Q: What does HSE06 hybrid DFT give for Hf on Si's site in β-Si3N4 [P63/m] (charge -1, spin 1/2, about Cs symmetry, nucleus: N with 3 Si at 1.72 to 1.76 Å, 3.19 Å from the atom with the most spin)?
A: The local p-channel spin population (PAW-sphere projection) is 0.020 electrons.

Task: estimate the HSE06 hybrid DFT result for a Mg-for-In substitution adjacent to an In vacancy defect in bixbyite indium oxide (charge 0, spin 1, on the In site with 6 O at a mean 2.18 Å and the In site with 6 O at a mean 2.19 Å, about C1 symmetry, nucleus: O with 1 O at 1.21 Å, with the most spin).
Answer: local p-channel spin population (PAW-sphere projection) 0.791 electrons